Calculated properties

Crystal, Method, Remark, Highest occupied eigenvalue relative to the bulk VBM [eV], Lowest unoccupied level measured from the bulk CBM [eV]
(-301) twin boundary of monoclinic HfO2, DFT (PBEsol), "from thin grains and few k-points, so it can be tenths of an eV off; the two grains' band edges are offset, which narrows the gap; a lower structure may exist", 0.21, 0.11
the Σ3 (55-1)/(117)[1-10] asymmetric tilt grain boundary in diamond-cubic C, DFT (r2SCAN), "from thin grains and few k-points, so it can be tenths of an eV off; the two grains' band edges are offset, which narrows the gap; the boundary was relaxed in a higher electronic state", -0.06, -2.36
Σ19 (116)[1-10] symmetric tilt grain boundary in diamond-cubic Si, DFT (PBEsol), "from thin grains and few k-points, so it can be tenths of an eV off; a lower structure may exist; may depend on the cell's size", -0.09, -0.01
the (311) twin boundary in rutile TiO2, DFT (r2SCAN), "from thin grains and few k-points, so it can be tenths of an eV off; the two grains' band edges are offset, which narrows the gap; may depend on the cell's size", -0.13, 0.09
(-201) twin boundary of monoclinic ZrO2, DFT (r2SCAN), "from thin grains and few k-points, so it can be tenths of an eV off", -0.04, 0.03
the (-301) twin boundary in β-Ga2O3, DFT (r2SCAN), "from thin grains and few k-points, so it can be tenths of an eV off", 0.20, -0.32
Σ37 (610)[001] symmetric tilt grain boundary in diamond-cubic Ge, DFT (r2SCAN), "from thin grains and few k-points, so it can be tenths of an eV off; may depend on the cell's size", -0.30, 0.00